Calculated properties

| Crystal | Space group | Method | Result |
|---|---|---|---|
| Ba2Mg4Sn3Sb | P-4m2 | r2SCAN | optical dielectric constant (real part, 633 nm) 14; optical dielectric constant (imaginary part, 633 nm) 14 |
| K2Zr(BO3)2 | R-3m | GW (G0W0 from r²SCAN) | calculated minimum vertical gap between the valence and conduction bands 6.53 eV; spectral weight of the quasiparticle peak at the VBM 0.78; Z(CBM) 0.83; calculated band gap with SOC 6.53 eV; calculated lowest direct bandgap including spin-orbit interaction 6.53 eV |